Calculated properties

Within r2SCAN+rVV10, Sr3Fe2O4Br2 [I4/mmm] (on the lattice of Sr3Fe2O4Cl2) is found to have a calculated bandgap energy of 0.00 eV.
Within HSE06 hybrid DFT, Ga3Al3P2Sb4 [Cm] is found to have a calculated bandgap energy of 0.72 eV.
Within HISS, Al1 Hf2 O1 [P63/mmc] is found to have a calculated bandgap energy of 0.00 eV.
Within HLE17, Ca1 Hf1 N2 [Imma] (ordered variant in C2/m) is found to have a calculated bandgap energy of 0.00 eV.
Cd1 N2 Si1 [I-42d] (-2.4% (001) biaxial strain) was studied in r2SCAN meta-GGA, where its calculated bandgap energy equals 2.24 eV.
Bi2 S4 Sb1 [Imma] (+2% axial strain in the [100] direction) was studied in HSE06 hybrid DFT, where its calculated bandgap energy equals 0.00 eV.
Rn [Im-3m] (pressure: 6 GPa) was studied in HSE06+D3, where its calculated bandgap energy equals 5.71 eV.
Ag1 S2 Te1 [Pmn21] (pressure: 4 GPa) was studied in HSE06 hybrid DFT, where its calculated bandgap energy equals 0.00 eV.
Within DFT (PBEsol), Si5 Sn1 [P3m1] is found to have a calculated bandgap energy of 0.00 eV.
ordered In0.5Al0.25Ga0.25S [C2] (pressure: 2 GPa) was studied in DFT (PBEsol), where its calculated bandgap energy equals 0.00 eV.
Ag1 Se2 Tm1 [P-421m] was studied in HSE06 hybrid DFT (remark: doubtful), where its calculated bandgap energy equals 1.33 eV.
Within r2SCAN meta-GGA, FeCo3Au3 [Cm] (+3% uniaxial strain along [100]) is found to have a calculated bandgap energy of 0.00 eV.
LiNO3 [R-3c] (+0.5% uniaxial strain along [1-100]) was studied in HSE06@PBE, where its calculated bandgap energy equals 5.23 eV.
Within HSE06 hybrid DFT, ordered Zr0.75Ti0.25O2 [P-43m] is found to have a calculated bandgap energy of 5.21 eV.
Within SOGGA, tetragonal perovskite BaTiO3 is found to have a calculated bandgap energy of 1.82 eV. As measured, it has a band gap of 3.3 eV (n-type).
Within HSE12, Al1 Co1 Mg2 [P63/mmc] is found to have a calculated bandgap energy of 0.00 eV.
C7H10N2O2 [P-1] was studied in HSE06+D3(BJ), where its calculated bandgap energy equals 5.90 eV.
Cd2 Sc1 Zn1 [Fm-3m] (using the ScAu2Zn cell parameters) was studied in mBEEF, where its calculated bandgap energy equals 0.00 eV.
Cu1 K1 S3 U1 [Cmcm] (+0.5% axial strain in the [001] direction) was studied in HSE06 hybrid DFT (remark: doubtful), where its calculated bandgap energy equals 2.17 eV.
Within RS-DDH, C7H3IN4 [P21] (pressure: 1.5 GPa) is found to have a calculated bandgap energy of 4.15 eV.
Within GW (G0W0 from PBE), C18H10Cl2 [P-1] is found to have a calculated bandgap energy of 2.60 eV.
Within HSE06+D3, WMo2Se6 [P-6m2] (+1.5% biaxial strain in the (0001) plane) is found to have a calculated bandgap energy of 1.35 eV.
ordered GeSe0.75Te0.25 [Pm] (+0.8% axial strain in the [010] direction) was studied in evGW@r2SCAN, where its calculated bandgap energy equals 1.03 eV.
Within HSE06 hybrid DFT, Pb2GeMgTe4 [Cmmm] (at 6 GPa) is found to have a calculated bandgap energy of 0.00 eV.
Within DFT (PBEsol), Y2IrPd3 [R-3m] is found to have a calculated bandgap energy of 0.00 eV.
Au1 P2 Zr1 [P4/nmm] was studied in HSE06 hybrid DFT, where its calculated bandgap energy equals 0.00 eV.
Cr2 Se2 Te2 Ti1 [Cm] was studied in SOGGA11, where its calculated bandgap energy equals 0.00 eV.
Within HSE06 hybrid DFT, ZnS [Cmcm] is found to have a calculated bandgap energy of 1.26 eV. In the lab, ZnS (sphalerite, F-43m) shows a band gap of 3.6 eV.
MnP-type IrSi [Pnma] was studied in N12-SX, where its calculated bandgap energy equals 0.00 eV.
Al4 As3 Ga2 Sb3 [P3m1] was studied in HSE06 hybrid DFT, where its calculated bandgap energy equals 0.94 eV.
Within SG4, Ca2 Ir1 Ni3 P4 [P-4m2] (pressure: 8 GPa) is found to have a calculated bandgap energy of 0.00 eV.
wolframite-type ScTaO4 [P2/c] (+1.2% uniaxial strain along [010]) was studied in SCAN, where its calculated bandgap energy equals 4.60 eV.